Calculations on L12 Pt3Al (311) (5.8 Å thick layer) with DFT (r2SCAN) yield a computed band gap of 0.00 eV.
With DFT (PBEsol), we obtain for Hf2FeCu (110) in Fm-3m (4.5 Å thick layer) a computed band gap of 0.00 eV.
With MS0, we obtain for MgGe2I6 in C2/m a computed band gap of 2.49 eV.
With HSE03, we obtain for Cs2PdHgCl6 (100) in I4/mmm (14.8 Å thick layer) a computed band gap of 2.53 eV.
With hybrid DFT (HSE06), we obtain for the (110) surface of Co2Pt3 in I4/mmm (3.8 Å film) a computed band gap of 0.00 eV.
With hybrid DFT (HSE06), we obtain for Au2CuSn4 (001) in C2/m (11.7 Å thick layer) a computed band gap of 0.00 eV.
Calculations on Ga2Al2TeSeS2 in Pm with HSE06+D3 yield a computed band gap of 1.90 eV.
Calculations on orthorhombic perovskite scandium aluminate with DFT-LDA yield a computed band gap of 4.57 eV.
With DFT (PBEsol), we obtain for Pt2In3 in P-3m1 a computed band gap of 0.00 eV.
Calculations on BaIn in Cmcm with DFT (PBEsol) yield a computed band gap of 0.00 eV.
Calculations on Ta2NbW5 (100) in I4/mmm (4.5 Å thick layer) with DFT (PBEsol) yield a computed band gap of 0.00 eV.
Calculations on Zn5S2SeTe2 (100) in I-4m2 (6.1 Å thick layer) with DFT (PBEsol) yield a computed band gap of 1.27 eV.
Calculations on TaNiGa (10-10) in P-62m (5.4 Å thick layer) with hybrid DFT (HSE06) yield a computed band gap of 0.00 eV.
With DFT (r2SCAN), we obtain for GaNbO4 in P2/c a computed band gap of 3.57 eV.
Calculations on the (110) surface of CaV2O6 (calcium metavanadate) in C2/c (14.0 Å thick layer) with WC yield a computed band gap of 3.01 eV.
With hybrid DFT (HSE06), we obtain for Lu2Cu2In (100) in P4/mbm (7.2 Å thick layer) a computed band gap of 0.00 eV.
As measured, bulk SrTa2O6 (phase not stated) has a band gap of 4.4 eV (powder). With hybrid DFT (HSE06), we obtain for the (10-11) surface of SrTa2O6 (strontium metatantalate) in P-31m (10.4 Å thick layer) a computed band gap of 5.99 eV.
With hybrid DFT (HSE06), we obtain for Ir3Al4 in R-3m a computed band gap of 0.00 eV.
Calculations on the (100) surface of Sc3AuO6 in P-1 (12.7 Å film) with hybrid DFT (HSE06) yield a computed band gap of 3.68 eV.
Calculations on Ag4Al (110) in I4/m (4.5 Å thick layer) with WC yield a computed band gap of 0.00 eV.
Calculations on Ta5W in Cmmm with HISS yield a computed band gap of 0.00 eV.
In the lab, La2Ti2O7 (monoclinic perovskite, P21) shows a band gap of 3.8 eV. Calculations on La2Ti2O7 (lanthanum dititanate) in C2/m with DFT (PBEsol) yield a computed band gap of 4.08 eV.
Calculations on Pb5Se4Te in Immm with hybrid DFT (HSE06) yield a computed band gap of 0.77 eV.
With hybrid DFT (HSE06), we obtain for MgGeSb2 in I-42d a computed band gap of 0.94 eV.
When bulk AgCl (rock-salt, Fm-3m) is measured, the band gap is 3.2 eV (300 K, indirect). Calculations on the (110) surface of AgCl in P42/mnm (12.5 Å film) with HISS (remark: doubtful: the cells may differ in a second way, such as a distortion that only some of them made, so their differences needn't come from the stated change) yield a computed band gap of 3.45 eV.
Calculations on Sn3Ge2Si in Cm with hybrid DFT (HSE06) yield a computed band gap of 0.40 eV.
With hybrid DFT (HSE06), we obtain for CdIn2SnAs3P in Cm a computed band gap of 0.54 eV.
With MS-B86bl, we obtain for Cd3Y3PtCu2 in P-62m a computed band gap of 0.00 eV.
With hybrid DFT (HSE06), we obtain for the (11-20) surface of CsCaSbCl6 in P312 (14.0 Å film) a computed band gap of 4.24 eV.
Calculations on BaPt2Al2 (100) in P4/nmm (8.9 Å thick layer) with DFT (PBEsol) yield a computed band gap of 0.00 eV.
Calculations on Cd2STe (11-20) in R3m (4.4 Å thick layer) with hybrid DFT (HSE06) yield a computed band gap of 2.93 eV.
As measured, bulk Mo2BC (Cmcm) has a band gap of 0 eV (a metal, no gap). With BEEF-vdW, we obtain for the (100) surface of Mo2BC (molybdenum borocarbide) in Cmcm (7.7 Å thick layer) a computed band gap of 0.00 eV.